hexagonal As4MgRh6 (space group P-6m2, #187) by DFT-r2SCAN => phonon-limited resistivity at 300 K 78 μΩ cm
rhombohedral KTe2Y (space group R-3m, #166), T/K = 300 by r2SCAN+rVV10 => frequency below which heat is carried in 100 nm grains (50%) 61 cm-1, frequency below which heat is carried in 100 nm grains (90%) 118 cm-1